First-principles data

Within HSE06 on r2SCAN geometries, an O atom (bonded to 2 In and 1 Ga; 2.78 Å from the defect) at interstitial H (charge +1; as a hydroxyl; nearest metals Zn at 2.4 Å, In at 2.6 Å, Ga at 2.7 Å, In at 3.1 Å and In at 3.1 Å) in amorphous 3:1:1 indium-gallium-zinc oxide (remark: such values missed their lab check; a learned potential made the glass) is found to have a quadrupole coupling C_Q of ¹⁷O of 3.67 MHz. charge-compensated Al/Ga co-doped polar orthorhombic ZrO2 (Pca2_1) with Al on 3.12% and Ga on 3.12% of cation sites and vacancies on 1.56% of O sites (stress-free, one Zr30AlGaO63 SQS, monodomain, 1 = long axis, 3 = polarization direction with fluorite as the nonpolar reference) was studied in DFT-r2SCAN (remark: not checked against measurements; functionals disagree widely), where its piezoelectric constant d33 equals -1.0 pm/V and its piezoelectric constant d33,f of a clamped film (along c) equals -3.27 pm/V. an extra Ru atom in hydrogenated amorphous silicon, with 10% H (charge 0, mean over cells' lowest sites) was studied in PBEsol on r2SCAN geometries (remark: not checked against measurements; a learned potential made the glass; the glass settled further in some cells), where its solution energy (against bulk Ru) equals -0.80 eV and its solution energy (against a free Ru atom) equals -8.57 eV. Within r2SCAN+rVV10, one Ir atom on free-standing pristine monolayer 1H-WSe2, at 6% biaxial tension (remark: not checked against measurements) is found to have a barrier to pass through the sheet from its deepest site of 1.66 eV. Within scalar-relativistic LDA, the Ni + La system (two neutral atoms in free space) (head-on impact, CM-frame energies, lowest electronic state obtained) (remark: not checked against measurements) is found to have a distance of closest approach (at 1000 eV) of 0.633 Å and a distance of closest approach (at 3000 eV) of 0.4547 Å. Within rev-vdW-DF2, In4 cluster adsorbed on Si(111) with 1 ML H (H to top Si atom ratio of 1:1) (unreacted with the surface) (remark: the same calculation in r2SCAN+rVV10 missed its lab check; a larger cell may hold a lower, longer shape; rests on an intact structure that is metastable against reacting with the surface) is found to have an energy of the heaped or upright form less the flat-lying form of 0.34 eV. Within rev-vdW-DF2, As in place of one N atom in the top plane of the TiN(100) surface (arsenic relaxes away from the ideal site) (remark: this method missed its lab check on pure metals; reference state: run without spin, though it may be magnetic) is found to have a segregation energy (from the like site 4.3 Å deep, negative if this site is favored) of -5.33 eV. The reaction PH2* + H* → PH* + H2(g) (elimination from an adsorbed fragment; the group's H leaves with the other site's H, and its P atom bonds to that site) at neighbouring atoms of two dimers in one row (Ge-PH2 and Ge-H) on otherwise H-covered Si(001)-2×1 (2.36 nm² cell) was studied in HSE06-D3(BJ)//r2SCAN+rVV10 (remark: not checked against measurements; a spin crossing wasn't calculated), where its activation barrier equals 2.17 eV and its reverse barrier (from the adsorbed products) equals 0.78 eV. Within scalar-relativistic r2SCAN, an isolated pair of neutral Sc and In atoms (lowest electronic state found) is found to have a highest occupied orbital energy (1.3 Å apart) of -3.83 eV, a highest occupied orbital energy (1.4 Å apart) of -3.81 eV, a highest occupied orbital energy (1.5 Å apart) of -3.78 eV, a highest occupied orbital energy (1.6 Å apart) of -3.73 eV, a highest occupied orbital energy (1.8 Å apart) of -3.73 eV and a highest occupied orbital energy (2 Å apart) of -3.50 eV. Within HSE06 + Boltzmann transport with a constant relaxation time, LuAuSi (P-6m2) (DFT-r2SCAN optimised crystal structure) (remark: the same calculation in r2SCAN missed its lab check on Hall coefficients for a constant mean free path; the mean Hall coefficient's sign depends on the scattering that is assumed) is found to have an ordinary weak-field Hall coefficient at 295 K (negative if electron-like) (field along a) of 41.9 ×10⁻¹⁰ m³/C, an ordinary weak-field Hall coefficient at 295 K (negative if electron-like) (field along c) of 112 ×10⁻¹⁰ m³/C and an ordinary weak-field Hall coefficient at 295 K (negative if electron-like) (averaged over directions) of 65.3 ×10⁻¹⁰ m³/C. A C atom (in CO; bonded to O, and to 3 Mo of the surface) of the adsorbed product of the step W(CO)6 → W(CO)5* + CO* on adsorbate-free Mo (110) facet (0.89 nm⁻² coverage) was studied in r2SCAN+rVV10 (remark: the product may have lower forms), where its bond length C-O equals 1.27 Å, its shortest bond length C-Mo (to the surface) equals 1.97 Å, its longest bond length C-Mo (to the surface) equals 2.34 Å and its height above the adsorbate-free surface's top heavy atom equals 1.4 Å. Within transition-state theory with Eckart tunneling on ωB97M-V//ωB97X-D3(BJ), the gas-phase reaction SiCl3(CH2CH2CH3) + Si(CH3)(OSiH3)3 → SiCl2(CH3)(CH2CH2CH3) + SiCl(OSiH3)3 (second reactant: a molecular model of a methyl; surface modeled: a low-k organosilicate) (remark: not checked against measurements) is found to have a log10 of the reaction probability per collision (100 °C, high-pressure limit) of -45.6, a log10 of the reaction probability per collision (200 °C, high-pressure limit) of -37.6, a log10 of the reaction probability per collision (300 °C, high-pressure limit) of -32.4 and a log10 of the reaction probability per collision (400 °C, high-pressure limit) of -28.7. An ordered monolayer of the phosphonic acid C12H24F3O3P (R-PO(OH)2 → RPO3H* + H*, R = 12,12,12-trifluorododecyl, H* on a surface anion) on pristine α-Al2O3(0001) was studied in rev-vdW-DF2 (remark: not checked against measurements; a small difference, which magnifies errors; at one density or more, protons moved, so the layer isn't quite the equation's product; at one density or more, includes a rearrangement of the surface), where its reaction energy per added molecule (on going from 2.56 to 3.41 per nm², negative if favourable) equals -2.8 eV. Ta(i) in m-hafnium oxide (total spin moment of 1 μB in the 0 charge state and 0 μB in the -1 charge state) was studied in DFT-HSE06 (remark: such energies were too low in their lab check), where its vertical emission energy if radiative (electron capture at charge 0) equals 0.08 eV and its vertical photoionization energy (electron release from charge -1) equals 1.33 eV. The band of the symmetric C-H stretch of CH3 bonded to Si (3 modes per cell) at the reacting site after the step Ge-H* + SiMe3(NMe2) → Ge-SiMe3* + HNMe2 on dimerized Ge(100) slab (2×1 reconstruction, one terminal H per dimer atom) (lateral cell size 1.3 nm²) was studied in rev-vdW-DF2 (remark: not checked against measurements; the product may have lower forms), where its infrared intensity (per cell, field normal to the surface) equals 8.2 km/mol. the reaction LuCl3(g) + e⁻ → LuCl2⁺(g) + Cl⁻(g) + e⁻ was studied in PBE0-D3(BJ)//ωB97X-D3(BJ) (remark: not checked against measurements), where its thermochemical threshold energy at 0 K equals 8.58 eV.